Computed values

According to PBE, MnCo₇ intermetallic (P4/mmm) (+1% biaxial strain in the (110) plane) has an a of 5.698 angstrom, a unit-cell edge length c of 2.818 angstrom, a calculated density of 8.484 g/cc, an avg. NN distance rNN of 2.441 angstrom, a shortest bond length from Co to its first coordination sphere of 2.432 angstrom and a first-shell Co bond distance (max.) of 2.483 angstrom.
According to r2SCAN, Sc₃GaAl₂N₆ (scandium gallium aluminum nitride) (Amm2) (+2.4% biaxial strain in the (100) plane) has an a of 4.357 angstrom, a unit cell dimension b of 3.547 angstrom, a unit-cell edge length c of 18.99 angstrom, a calculated density of 3.876 g/cc, an avg. NN distance rNN of 2.017 angstrom and a shortest bond length from Sc to its first coordination sphere of 2.094 angstrom.